Computed values

amorphous SiO2 with 4.1 OH/nm², H2 adsorbed on a full inhibitor layer of butyltrihydroxysilane (bound by Si(nBu)(OH)3 + H* → SiC4H11O2* + H2O; 2.8 per nm²), 1.45 nm² cell by r²SCAN+rVV10 (remark: one patch of a glass that a learned potential made; the slab has a lower form) -> shortest adsorbate–surface H–O distance (H of the adsorbate, O of the surface) 2.67 Å, Bader net charge of the adsorbate 0.00 e
clean tungsten (110) surface, reaction HfCp(NMe2)3 → Hf(C5H5)(NMe2)2* + NMe2* (HfCp(NMe2)3 = (cyclopentadienyl)tris(dimethylamido)hafnium) at a full inhibitor layer of 1-octanethiol (bound by OctSH → C8H17S* + ½ H2; 6.1 per nm²), 1.48 nm² cell, gas at 10 Pa by transition-state theory on rev-vdW-DF2//r²SCAN+rVV10 (remark: not checked against measurements; a structure isn't fully relaxed; a surface atom is drawn up, over an unknown barrier; from a constrained structure, not a true saddle; the final products' energy is unknown; with estimated vibrations) -> log10 of the site-normalised net rate (s⁻¹) at 150 °C, parallel reactions not considered -135.4, log10 of the site-normalised net rate (s⁻¹) at 250 °C, parallel reactions not considered -110.9, log10 of the site-normalised net rate (s⁻¹) at 350 °C, parallel reactions not considered -94.2
amorphous HfO2 with 6.7 OH/nm², trichloro(cyclopentadienyl)hafnium adsorbed on a full inhibitor layer of acetic acid (bound by AcOH + OH* → C2H3O2* + H2O; 6.7 per nm²), 1.19 nm² cell, gas at 10 Pa by transition-state theory on HSE06-D3(BJ)//r²SCAN+rVV10 (remark: not checked against measurements; one patch of a glass that a learned potential made; with estimated vibrations) -> base-10 logarithm of the equilibrium fractional coverage of the intact adsorbate at 250 °C, without reactions -4.5
clean TiN(100), reaction TiBr4 → TiBr3* + Br*, 1.16 nm² cell, gas at 10 Pa by transition-state theory on rev-vdW-DF2//r²SCAN+rVV10 (remark: this method missed its lab check on sticking probabilities; its electronic state is in doubt) -> Arrhenius activation energy Ea with the adsorbed state as initial state, T = 250 °C 0.99 eV, base-10 logarithm of the unimolecular rate constant from the adsorbed state in s⁻¹ at 250 °C 3.8, common logarithm of the rate coefficient for the reverse process (per second) at 250 °C 11.4, log10 of the gross forward rate per site in s⁻¹ at 250 °C, not corrected for the reverse reaction 3.6